Computed values

wurtzite SiGe, under biaxial strain of +4.5% in the (0001) plane; DFT-r2SCAN; energy relative to the unstrained structure 52.92 meV atom⁻¹; mean in-plane normal stress in the tension-positive convention 7.906 GPa
SnSi2 [I-4m2], -2.25% biaxial strain in (001), no Poisson relaxation; GFN1-xTB (tight binding); energy relative to the unstrained structure 13.61 meV atom⁻¹; mean in-plane normal stress in the tension-positive convention -4.057 GPa
Ca3BN2Br3 [R32], +3% biaxial strain in the (0001) plane; PET-MAD-S 1.6 (machine-learned potential); energy relative to the unstrained structure 5.995 meV atom⁻¹; mean in-plane normal stress in the tension-positive convention 1.248 GPa
HfZr3C3N [R3m], under biaxial strain of +0.8% in the (11-20) plane; PET-OMat-S (machine-learned potential); energy relative to the unstrained structure 2.397 meV atom⁻¹; mean in-plane normal stress in the tension-positive convention 3.755 GPa
ZrTi3O8 [C222], +1.5% uniaxial strain along [001]; GFN1-xTB (tight binding); energy relative to the unstrained structure 1.221 meV atom⁻¹; σ (uniaxial, tension positive) 2.352 GPa
Zn4Te3S [Cm], +2% uniaxial strain along [010]; Stillinger-Weber (force field); energy relative to the unstrained structure 2.447 meV atom⁻¹; σ (uniaxial, tension positive) 1.439 GPa
La2LuAlO6 [C2/m], -1.2% uniaxial strain along [010]; PET-OMat-S (machine-learned potential); energy relative to the unstrained structure 1.225 meV atom⁻¹; σ (uniaxial, tension positive) -2.534 GPa
alumotantite (AlTaO4), under biaxial strain of -1% in the (010) plane; PET-MAD-S 1.6 (machine-learned potential); energy relative to the unstrained structure 2.904 meV atom⁻¹; mean in-plane normal stress in the tension-positive convention -4.649 GPa
cubic Rb3Bi [Fm-3m], +1.5% [111] uniaxial strain, lateral dimensions fixed; PET-OMat-S (machine-learned potential); energy relative to the unstrained structure 0.630 meV atom⁻¹; σ (uniaxial, tension positive) 0.269 GPa
La3TaO7 [Cmmm], +1% biaxial strain in (001), no Poisson relaxation; DFT-PBE; energy relative to the unstrained structure 2.266 meV atom⁻¹; mean in-plane normal stress in the tension-positive convention 2.596 GPa
rutile-type NiF2, under biaxial strain of +2% in the (001) plane; CHGNet 0.3.0 (machine-learned potential); energy relative to the unstrained structure 2.654 meV atom⁻¹; mean in-plane normal stress in the tension-positive convention 1.871 GPa
Ni4GeSi3 [Pm], +1.6% biaxial strain in (001), no Poisson relaxation; MACE-MPA-0 (machine-learned potential); energy relative to the unstrained structure 6.885 meV atom⁻¹; mean in-plane normal stress in the tension-positive convention 5.300 GPa
Li2Ba2Cd3Sn3 [Cm], under biaxial strain of -1.5% in the (100) plane; DFT-PBEsol (remark: doubtful: the k-mesh, or the interpolation on it, may be too coarse); energy relative to the unstrained structure 1.834 meV atom⁻¹; mean in-plane normal stress in the tension-positive convention -0.541 GPa
Hf2GeSiTe2 [P-4m2], under biaxial strain of +3% in the (001) plane; PET-MAD-S 1.6 (machine-learned potential) (remark: doubtful: it relaxed to a cell whose proportions differ from the given one's by over 8%); energy relative to the unstrained structure 20.66 meV atom⁻¹; mean in-plane normal stress in the tension-positive convention 4.362 GPa
SbInSe2Te, sheet, +2% biaxial strain in its plane; revPBE+D3(BJ); energy relative to the unstrained structure 5.890 meV atom⁻¹; average in-plane stress (tensile positive) 1.612 N/m
SnSe, sheet, +0.75% biaxial strain in its plane; DFT-PBE; energy relative to the unstrained structure 1.144 meV atom⁻¹; average in-plane stress (tensile positive) 0.524 N/m
LaAgOS [P3m1], +1.2% [1-100] uniaxial strain; DFT-PBE; energy relative to the unstrained structure 0.329 meV atom⁻¹; σ (uniaxial, tension positive) 0.423 GPa
berthierite (FeSb2S4) [Pnma], -1.6% [100] uniaxial strain; PET-OMat-S (machine-learned potential); energy relative to the unstrained structure 0.830 meV atom⁻¹; σ (uniaxial, tension positive) -0.809 GPa
NaLuO2 [I4_1/amd], under biaxial strain of +0.75% in the (001) plane; optB88-vdW; energy relative to the unstrained structure 1.240 meV atom⁻¹; mean in-plane normal stress in the tension-positive convention 2.030 GPa
delta-Al3Ni2, +1.6% [0001] uniaxial strain; SevenNet-l3i5 (machine-learned potential); energy relative to the unstrained structure 2.250 meV atom⁻¹; σ (uniaxial, tension positive) 3.227 GPa
Ge2Si [P3m1], under biaxial strain of +1.5% in the (0001) plane; SevenNet-l3i5 (machine-learned potential); energy relative to the unstrained structure 4.323 meV atom⁻¹; mean in-plane normal stress in the tension-positive convention 2.005 GPa
Sr2TiSnO6 [P4/mmm], +3.38% shear strain between [001] and [100]; DFT-PBEsol; energy relative to the unstrained structure 4.314 meV atom⁻¹; tangential stress 3.245 GPa
CuPt-ordered In2PAs [R3m], +3% biaxial strain in the (0001) plane; DFT-PBE; energy relative to the unstrained structure 16.09 meV atom⁻¹; mean in-plane normal stress in the tension-positive convention 3.139 GPa
HfTiS4 [P-3m1], under biaxial strain of +2% in the (0001) plane; DFT (LDA); energy relative to the unstrained structure 7.579 meV atom⁻¹; mean in-plane normal stress in the tension-positive convention 3.365 GPa
TiSi2O6 [C222], +2% [100] uniaxial strain; PET-OMat-S+D3(BJ) (machine-learned potential); energy relative to the unstrained structure 2.071 meV atom⁻¹; σ (uniaxial, tension positive) 2.124 GPa
matlockite-type NdOCl, +1% [100] uniaxial strain; PET-OMat-S (machine-learned potential); energy relative to the unstrained structure 0.511 meV atom⁻¹; σ (uniaxial, tension positive) 0.920 GPa
Al8P3As5 [R3m], under biaxial strain of -1% in the (0001) plane; PET-OMAD-S (machine-learned potential); energy relative to the unstrained structure 2.162 meV atom⁻¹; mean in-plane normal stress in the tension-positive convention -1.619 GPa
orthorhombic tridymite (SiO2) [C222_1], under biaxial strain of -2% in the (001) plane; DFT-PBE; energy relative to the unstrained structure 2.984 meV atom⁻¹; mean in-plane normal stress in the tension-positive convention -1.362 GPa
YSc2InN4 [I-4m2], under biaxial strain of +0.75% in the (001) plane; PET-OMAD-S+D3(BJ) (machine-learned potential); energy relative to the unstrained structure 1.598 meV atom⁻¹; mean in-plane normal stress in the tension-positive convention 2.788 GPa
Se3Cl2 [P2_1/c], -2.4% [100] uniaxial strain; DFT (LDA); energy relative to the unstrained structure 1.570 meV atom⁻¹; σ (uniaxial, tension positive) -0.831 GPa
PbSiC2 [P3m1], -3% biaxial strain in the (0001) plane; DFT (LDA); energy relative to the unstrained structure 33.15 meV atom⁻¹; mean in-plane normal stress in the tension-positive convention -14.08 GPa
rocksalt ZnO, under biaxial strain of -0.8% in the (001) plane; PET-OMat-S (machine-learned potential); energy relative to the unstrained structure 0.716 meV atom⁻¹; mean in-plane normal stress in the tension-positive convention -1.411 GPa